We ran DD-r2SCAN on substitutional Na on the Ga site in beta-Ga2O3 (Ga site type: 6 × O at mean 2.00 Å, spin polarization 0 μB at q = 0 and 1 μB at q = -1) (remark: a lower electronic state was found; from an extrapolated curve; such values missed their lab check) and found that its relaxation energy in charge state -1, from the equilibrium geometry of charge state 0 is 4.83 eV.
We ran HSE06 on interstitial N next to interstitial O in diamond cubic Si in Fd-3m (net spin 0 μB at charge +1 and 1 μB at charge 0) (remark: one charge is never the lowest (negative U); such values missed their lab check) and found that its relaxation energy in charge state +1, from the equilibrium geometry of charge state 0 is 0.80 eV.
When a defect pair of substitutional Si on the Hf site and substitutional W on the Hf site in m-HfO2 (total magnetic moment 2 μB for q = 0 and 1 μB for q = -1, metastable configuration at q = -1) is calculated with DD-r2SCAN (remark: such values missed their lab check), the relaxation energy in charge state 0, from the equilibrium geometry of charge state -1 is 1.11 eV, the Huang–Rhys factor S for relaxation in charge state 0 from the geometry of charge state -1 is 39, the effective vibrational energy ħΩ of the charge 0 state along the 0/-1 configuration coordinate is 23 meV, the relaxation energy in charge state -1, from the equilibrium geometry of charge state 0 is 0.86 eV, the Huang–Rhys factor S for relaxation in charge state -1 from the geometry of charge state 0 is 31 and the effective vibrational energy ħΩ of the charge -1 state along the 0/-1 configuration coordinate is 21 meV.
When substitutional N on the O site in hexagonal GeO2 (total magnetic moment 1 μB for q = +2 and 2 μB for q = +1, metastable configuration at q = +1) is calculated with DD-r2SCAN (remark: it has rearranged away from the named sites; the same atoms are lower as another defect; such values missed their lab check), the relaxation energy in charge state +2, from the equilibrium geometry of charge state +1 is 2.03 eV, the Huang–Rhys factor S for relaxation in charge state +2 from the geometry of charge state +1 is 86, the effective vibrational energy ħΩ of the charge +2 state along the +2/+1 configuration coordinate is 21 meV, the relaxation energy in charge state +1, from the equilibrium geometry of charge state +2 is 2.34 eV, the Huang–Rhys factor S for relaxation in charge state +1 from the geometry of charge state +2 is 140 and the effective vibrational energy ħΩ of the charge +1 state along the +2/+1 configuration coordinate is 15 meV.
We ran HISS on substitutional Al on the Si site in 3C-SiC in F-43m (net magnetization 1 μB (q = 0), 0 μB (q = -1)) (remark: from an extrapolated curve; such values missed their lab check) and found that its relaxation energy in charge state 0, from the equilibrium geometry of charge state -1 is 0.41 eV and its Huang–Rhys factor S for relaxation in charge state 0 from the geometry of charge state -1 is 6.5.
We ran DD-r2SCAN on N on O's site in cubic Sc2O3 in Ia-3 (net spin 1 μB at charge +4 and 2 μB at charge +3, in a metastable form at charge +3) (remark: it has rearranged away from the named sites; one charge is never the lowest (negative U); such values missed their lab check) and found that its relaxation energy in charge state +4, from the equilibrium geometry of charge state +3 is 1.20 eV, its Huang–Rhys factor S for relaxation in charge state +4 from the geometry of charge state +3 is 27, its effective vibrational energy ħΩ of the charge +4 state along the +4/+3 configuration coordinate is 39 meV, its relaxation energy in charge state +3, from the equilibrium geometry of charge state +4 is 1.19 eV, its Huang–Rhys factor S for relaxation in charge state +3 from the geometry of charge state +4 is 26 and its effective vibrational energy ħΩ of the charge +3 state along the +4/+3 configuration coordinate is 40 meV.
We ran r2SCAN on Mg on C's site in C in Fd-3m (net spin 3 μB at charge +1 and 2 μB at charge 0) (remark: such values missed their lab check) and found that its relaxation energy in charge state +1, from the equilibrium geometry of charge state 0 is 0.12 eV, its Huang–Rhys factor S for relaxation in charge state +1 from the geometry of charge state 0 is 1.3, its effective vibrational energy ħΩ of the charge +1 state along the +1/0 configuration coordinate is 93 meV, its relaxation energy in charge state 0, from the equilibrium geometry of charge state +1 is 0.04 eV, its Huang–Rhys factor S for relaxation in charge state 0 from the geometry of charge state +1 is 0.42 and its effective vibrational energy ħΩ of the charge 0 state along the +1/0 configuration coordinate is 89 meV.
When Mn on Hf's site in HfSiO4 in I41/amd (net spin 5 μB at charge +2 and 4 μB at charge +1) is calculated with r2SCAN (remark: the spin is unsure; one charge would lose its carrier to a band; from an extrapolated curve; such values missed their lab check), the relaxation energy in charge state +2, from the equilibrium geometry of charge state +1 is 0.85 eV.